## GeI2 (P-3m1), sheet, 1 layer
rev-vdW-DF2 results
electron affinity: 3.92 eV